Computed values

Q: What does PBEsol give for As3 Ga5 N2 [#160] (keeping the Ga₅N₂P₃ lattice) (remark: without LO-TO splitting)?
A: The highest optical phonon frequency at Γ is 643 cm^-1.

Task: estimate the HSE06 result for Al1 Na1 O6 Pb2 [#146].
Answer: a 5.383 angstrom, c 14.46 angstrom, volumetric mass density 7.693 g cm⁻³, mean nearest-neighbor separation 1.997 angstrom and avg. distance from Pb to its 6 NNs 2.184 angstrom

Task: estimate the MACE-MPA-0 (machine-learned potential) result for C1 Ge1 Si10 [#156] ((112̄0)-plane biaxial strain: +1.5%).
Answer: strain energy 4.337 meV/atom and mean biaxial stress (tension positive) 2.389 GPa

Q: What does PBEsol give for Ti3NbN2 [Imm2]?
A: The B_0 is 204 GPa.

Q: What does r2SCAN give for Ag3 Ca1 Zn2 [#191]?
A: The electronic density of states near the Fermi level (within about 0.2 eV) is 0.315 states/eV per atom, the ħω_p (directional average) is 6.714 eV, the Drude ħω_p (ab-plane component) is 5.707 eV, the free-carrier plasma energy in the c direction is 8.372 eV, the orientation-averaged ρλ product is 11.82 10⁻¹⁶ Ω m² and the ρλ perpendicular to the c-axis is 15.16 10⁻¹⁶ Ω m².

Q: What does r2SCAN give for Li2 P1 Rb1 S4 [#121]?
A: The directionally averaged hole effective mass (harmonic mean) is 2.152 mₑ.

Q: What does HSE06 give for Se1 Te2 Ti3 [#155] (remark: without LO-TO splitting)?
A: The highest optical phonon frequency at Γ is 299 cm^-1.

Task: estimate the DD-RSH-CAM result for CdMgSSe [P3m1].
Answer: calculated minimum direct band gap 3.458 eV